## intermetallic Ru3Ir2PdNi6 (space group Pmm2, No. 25)
DFT-HSE06 results
enthalpy of formation: 0.29 eV atom⁻¹

## AlGa2Ag3SeS5 (space group P1, No. 1)
DFT-PBEsol results
enthalpy of formation: -0.57 eV atom⁻¹

## scandium platinum sulfide Sc6PtS2 (space group P-62m, No. 189)
DFT-r2SCAN results
enthalpy of formation: -1.13 eV atom⁻¹

## lead magnesium tin sulfide Pb2MgSn3S6 (space group C2/m, No. 12)
PET-MAD-S 1.6 (machine-learned potential) results
enthalpy of formation: -0.70 eV atom⁻¹